{"formula": "α-cristobalite SiO2(101) with 4.9 single silanols per nm²", "case": "C atom (in C12H31MoN4; bonded to N and 3 C; C-N 1.44 Å, C-C 1.54 Å) of the adsorbed product of the step O-H* + Mo(NtBu)2(NMe2)2 → O-Mo(NtBu)(NHtBu)(NMe2)2*, coverage 0.61 per nm²", "xc": "HSE06 ΔSCF on r²SCAN+rVV10 geometries", "remark": "its lab check passed, but had no case like this; the product may have lower forms", "C 1s core ionization energy (relative to the vacuum level of the surface with no adsorbate, calibrated using one experimental peak) [eV]": 292.16}
{"formula": "Ru(0001) slab with an ordered (2×2) overlayer of O adatoms in threefold hcp positions (¼ monolayer)", "case": "C atom (bonded to 4 C) of intact adsorbed tBuCOOH, at a coverage of 0.99/nm²", "xc": "r²SCAN ΔSCF on r²SCAN+rVV10 geometries", "remark": "its lab check passed, but had no case like this; the hole is probably overscreened in this small cell", "C 1s core-level binding energy (CLBE, Fermi-level reference, aligned to one measured peak) [eV]": 285.61}